Simulation summary

Crystal & Case & Theory & Remark & Bader net atomic charge of the reacting Ti at the saddle point [e] & Bader net atomic charge of the reacting C at the saddle point [e] & Bader net atomic charge of the reacting H at the saddle point [e] \\
\hline
pristine TiN(100) & reaction Mo(PhEt)2 → C16H19Mo* + H* (by C-H scission, on the surface's metal atoms; Mo(PhEt)2 = bis(ethylbenzene)molybdenum) at a full inhibitor layer of acetylacetone (enol) (bound by Hacac → C5H7O2* + ½ H2; 3.4 per nm²), less one molecule per cell,, surface cell area 1.78 nm² & r2SCAN+rVV10 & its electronic state is in doubt & 1.92 & -0.01 & -0.42 \\